Calculated properties

Crystal  Space group  Functional  Result
Ga7 Ti3  No. 12  r²SCAN  elastic constant (C11) 175 GPa; elastic constant (C12) 62.5 GPa; elastic constant (C13) 79.8 GPa; elastic constant (C22) 209 GPa; elastic constant (C23) 76.8 GPa; elastic constant (C33) 205 GPa
Al12 Co4 Y3  No. 194  r²SCAN  elastic constant (C11) 260 GPa; elastic constant (C12) 63.0 GPa; elastic constant (C13) 48.5 GPa; elastic constant (C33) 254 GPa; elastic constant (C44) 92.8 GPa
CaLa4Pt4  I4/m  r²SCAN  elastic constant (C11) 78.9 GPa; elastic constant (C12) 35.6 GPa; elastic constant (C13) 28.9 GPa; elastic constant (C33) 113 GPa; elastic constant (C44) 15.8 GPa; elastic constant (C66) 21.9 GPa
Ni5 Te4  No. 87  r²SCAN  elastic constant (C11) 89.4 GPa; elastic constant (C12) 66.1 GPa; elastic constant (C13) 50.3 GPa; elastic constant (C33) 148 GPa; elastic constant (C44) 26.6 GPa; elastic constant (C66) 27.1 GPa